Calculated properties

When orthorhombic Y3InRh4O12 (space group Pmc2_1, No. 26) is calculated with r2SCAN with the gap of HSE06, with independent particles, the Im(ñ) of the film at 193 nm is 1.12 and the refractive index n of the film at 193 nm is 2.34.

We ran r2SCAN with the gap of HSE06, with independent particles on CdZn2Se2Br2 (space group P-4m2) and found that its Im(ñ) of the film at 193 nm is 1.18 and its refractive index n of the film at 193 nm is 2.51.

When cubic ordered Ba2In0.125Ga0.875NbO6 (space group Fm-3m, No. 225) is calculated with r2SCAN with the gap of HSE06, with independent particles, the Im(ñ) of the film at 193 nm is 1.22 and the refractive index n of the film at 193 nm is 2.24.

When hexagonal ReB3 (space group P-6m2, No. 187) is calculated with r2SCAN, with independent particles, the Im(ñ) of the film at 193 nm is 1.67 and the refractive index n of the film at 193 nm is 2.26.

When Ba4CaTiNb2O12 (space group R-3m) is calculated with r2SCAN with the gap of HSE06, with independent particles, the Im(ñ) of the film at 193 nm is 1.21 and the refractive index n of the film at 193 nm is 2.20.

When rhombohedral Ca3CdTe2Br4 (space group R3m, No. 160) is calculated with r2SCAN with the gap of HSE06, with independent particles, the Im(ñ) of the film at 193 nm is 1.41 and the refractive index n of the film at 193 nm is 1.94.

When hexagonal La2O3 (space group P-3m1) is calculated with r2SCAN with the gap of HSE06, with independent particles, the Im(ñ) of the film at 193 nm is 0.48 and the refractive index n of the film at 193 nm is 2.79.

When monoclinic CaAgI3 (space group C2/c, No. 15) is calculated with r2SCAN with the gap of HSE06, with independent particles, the Im(ñ) of the film at 193 nm is 1.12 and the refractive index n of the film at 193 nm is 2.25.

We ran r2SCAN with the gap of HSE06, with independent particles on tetragonal SiSe2 (space group I-42d, No. 122) and found that its Im(ñ) of the film at 193 nm is 0.99 and its refractive index n of the film at 193 nm is 1.98.

When triclinic ordered Cd0.25Zn0.75MnS2 (space group P1, No. 1) is calculated with r2SCAN with the gap of HSE06, with independent particles, the Im(ñ) of the film at 193 nm is 1.24 and the refractive index n of the film at 193 nm is 2.36.

When Hf2IrAl3 (space group R-3m) is calculated with r2SCAN, with independent particles, the Im(ñ) of the film at 193 nm is 2.14, the refractive index n of the film at 193 nm is 1.93 and the absorber thickness for OD = 3 at λ = 193 nm is 49 nm.

We ran r2SCAN with the gap of HSE06, with independent particles on monoclinic ordered KGa0.5Al0.5Se2 (space group C2/c, No. 15) and found that its Im(ñ) of the film at 193 nm is 1.37 and its refractive index n of the film at 193 nm is 2.55.

When orthorhombic Y6Ni2Rh (space group Immm, No. 71) is calculated with r2SCAN, with independent particles, the Im(ñ) of the film at 193 nm is 1.71 and the refractive index n of the film at 193 nm is 1.02.

When orthorhombic ReMn2B (space group Cmcm, No. 63) is calculated with r2SCAN, with independent particles, the Im(ñ) of the film at 193 nm is 2.49, the refractive index n of the film at 193 nm is 1.56 and the absorber thickness for OD = 3 at λ = 193 nm is 43 nm.

We ran r2SCAN with the gap of HSE06, with independent particles on monoclinic LiZn5Sn5VN12 (space group Pc, No. 7) and found that its Im(ñ) of the film at 193 nm is 1.31 and its refractive index n of the film at 193 nm is 2.35.

We ran r2SCAN, with independent particles on orthorhombic TaNiB2 (space group Pnma, No. 62) and found that its Im(ñ) of the film at 193 nm is 2.05, its refractive index n of the film at 193 nm is 2.08 and its absorber thickness for OD = 3 at λ = 193 nm is 51 nm.

We ran r2SCAN, with independent particles on orthorhombic MnAlB (space group Cmcm, No. 63) and found that its Im(ñ) of the film at 193 nm is 2.44, its refractive index n of the film at 193 nm is 1.65 and its absorber thickness for OD = 3 at λ = 193 nm is 44 nm.

We ran r2SCAN+rVV10 with the gap of HSE06, with independent particles on orthorhombic Ba2PdO3 (space group Immm, No. 71) and found that its Im(ñ) of the film at 193 nm is 1.03 and its refractive index n of the film at 193 nm is 2.24.

When triclinic Mg8TiSn7N16 (space group P1, No. 1) is calculated with r2SCAN with the gap of HSE06, with independent particles, the Im(ñ) of the film at 193 nm is 1.22 and the refractive index n of the film at 193 nm is 2.35.

When orthorhombic LuTiTaO6 (space group Pnc2, No. 30) is calculated with r2SCAN with the gap of HSE06, with independent particles, the Im(ñ) of the film at 193 nm is 1.01 and the refractive index n of the film at 193 nm is 2.74.

We ran r2SCAN with the gap of HSE06, with independent particles on Y2Ag7O2Br7Cl2 (space group P4/nmm) and found that its Im(ñ) of the film at 193 nm is 1.32 and its refractive index n of the film at 193 nm is 1.94.

When Y2CuP2 (space group P63/mmc) is calculated with r2SCAN, with independent particles, the Im(ñ) of the film at 193 nm is 1.79, the refractive index n of the film at 193 nm is 2.01 and the absorber thickness for OD = 3 at λ = 193 nm is 59 nm.

When monoclinic MgRhBi (space group P2_1/c, No. 14) is calculated with r2SCAN+rVV10, with independent particles, the Im(ñ) of the film at 193 nm is 2.13, the refractive index n of the film at 193 nm is 1.28 and the absorber thickness for OD = 3 at λ = 193 nm is 52 nm.

We ran r2SCAN with the gap of HSE06, with independent particles on cubic BeTa4Se8 (space group F-43m, No. 216) and found that its Im(ñ) of the film at 193 nm is 2.61, its refractive index n of the film at 193 nm is 2.83 and its absorber thickness for OD = 3 at λ = 193 nm is 38 nm.